ZrCuSn (space group Pnma), (101) surface plane by r2SCAN+rVV10 → WF 4.45 eV
Pa2Mo (space group I4/mmm), (110) surface plane by r²SCAN → WF 3.59 eV
MgIrSi (space group Pnma), (101) surface by r²SCAN → WF 3.77 eV
Pr2ZnBi4 (space group P-4m2), (112) surface plane by r2SCAN+rVV10 → WF 4.18 eV
KCd2Ge2 (space group I4/mmm), (103) surface by r²SCAN → WF 3.67 eV
Nb3Ge (space group P42/n), (110) surface plane by r2SCAN+rVV10 → WF 3.76 eV
ZrNb2N (space group P4/nmm), (001) surface plane by r²SCAN → WF 3.01 eV
La3Sn (space group Pm-3m), (221) surface plane by r²SCAN → WF 2.65 eV